Simulation summary

When C on O's site next to interstitial Cu in α-quartz SiO2 [P3221] (charge -1) is calculated with r2SCAN, the Q_Si (Bader, single atom at r = 0.7 Å from the defect centre) is 3.11 e, the Q_O (Bader, single atom at r = 1.2 Å from the defect centre) is -1.59 e, the Q_O (Bader, single atom at r = 1.6 Å from the defect centre) is -1.64 e, the Q_O (Bader, single atom at r = 1.8 Å from the defect centre) is -1.64 e, the Q_O (Bader, single atom at r = 3.2 Å from the defect centre) is -1.45 e and the Q_O (Bader, single atom at r = 3.4 Å from the defect centre) is -1.63 e. We ran r2SCAN on r2SCAN+rVV10 geometries on a surface Si atom (bonded to 3 Si, and to Hf of the adsorbate; 0.1 Å below the adsorbate-free surface's top heavy atom; one of 2 alike) beside intact adsorbed HfCl4 on bare Si(100) in the p(2×2) buckled-dimer reconstruction (0.85 nm⁻² coverage) (remark: at best metastable, as a reacted form is lower) and found that its ground-state Bader charge of Si is 0.00 e and its q_Bader(Si) with the core hole (hole charge included) is -1.20 e. We ran r2SCAN on Oᵢ in 4H-SiC [P6₃mc] (4H polytype, charge -2, atom: Si with 1 O at 1.77 Å and 4 C at 1.95 to 1.98 Å, 1.8 Å from the defect) and found that its ground-state Bader charge of Si is 2.77 e and its Δq_Bader(Si) relative to the pristine bulk is 0.04 e. We ran r2SCAN on r2SCAN+rVV10 geometries on a surface Si atom (bonded to 3 N, and to S of the adsorbate; 1.4 Å below the adsorbate-free surface's top heavy atom) beside reacted atomic S (turned into H2NS (with NH2 from the slab, on Si)) on (0001) face of beta-Si₃N₄ bearing 6.0 NH₂ and 6.0 NH species per square nanometre (0.67 nm⁻² coverage) (remark: other products may be lower) and found that its ground-state Bader charge of Si is 2.98 e and its q_Bader(Si) with the core hole (hole charge included) is 2.62 e.